{"formula": "lead ruthenium oxide (PbRu₃O₈)", "sg": "Cmmm", "xc": "GFN1-xTB (tight binding)", "mean atomic volume [Å^3/atom]": 11.6}
{"formula": "Ba-Pt-Pd compound Ba₂Pt₅Pd₅", "sg": "Cmmm", "xc": "PET-OMat-S (machine-learned potential)", "bulk modulus [GPa]": 123}